DFT results

r²SCAN+rVV10, for the best-conducting or the mean polarisation predicts that Sr2AcCu3O6 (C2/m) has a photon energy at which transitions between bands give an ε2 of 1 for the best-conducting or the mean polarisation of 2.26 eV and an energy of the lowest plasmon for the best-conducting or the mean polarisation of 1.94 eV.